First-principles data

PBE+D3 run on ZnAl2 (Immm) finished: density of states N(E) averaged over approximately E_F ± 0.2 eV = 0.373 states/eV per atom
PBE run on (10-10)-oriented Al1 C1 Hf1 Nb1 surface (P-3m1, No. 164), 5.5 Å film finished: density of states N(E) averaged over approximately E_F ± 0.2 eV = 0.717 states/eV per atom
MS2 run on Al (Fm-3m), (001) surface, 8.0 Å film (remark: doubtful) finished: density of states N(E) averaged over approximately E_F ± 0.2 eV = 0.461 states/eV per atom
LDA run on (001)-oriented Ag surface (Fm-3m, No. 225), 8.3 Å film finished: density of states N(E) averaged over approximately E_F ± 0.2 eV = 0.281 states/eV per atom